Simulation summary

BeSe [F-43m] (stretched along [111], otherwise unconstrained) was studied in r²SCAN, where its length of the most stretched Be–Se bond at 0% tensile strain equals 2.238 Å, its length of the most stretched Be–Se bond at 1% tensile strain equals 2.253 Å, its length of the most stretched Be–Se bond at 2.5% tensile strain equals 2.279 Å, its length of the most stretched Be–Se bond at 5% tensile strain equals 2.327 Å, its length of the most stretched Be–Se bond at 7.5% tensile strain equals 2.384 Å and its length of the most stretched Be–Se bond at 10% tensile strain equals 2.456 Å.